Calculated properties

[HSE06+SOC] ZnTa2N4 [Fd-3m]: σ/τ (undoped, 600 K) = 0.00012 ×10¹⁸ per Ω m s, σ/τ (undoped, 900 K) = 0.0086 ×10¹⁸ per Ω m s
[r²SCAN+SOC] NdPdBi [F-43m] (remark: The undoped crystal's own electrons and holes change the coefficient by 10 μV/K or more up to 10¹⁹ per cm³ at 300 K, up to 10¹⁹ at 600 K and up to 10²⁰ at 900 K, and the second set's often at heavier doping and lower temperature too. Those values, of which some even have their sign reversed, hang on the gap, and on giving electrons and holes the same relaxation time. In the DFT code and without spin-orbit coupling, HSE06 gives these bands a gap of 0.35 eV): σ/τ (undoped, 300 K) = 0.34 ×10¹⁸ per Ω m s, σ/τ (undoped, 600 K) = 2.6 ×10¹⁸ per Ω m s, σ/τ (undoped, 900 K) = 6.2 ×10¹⁸ per Ω m s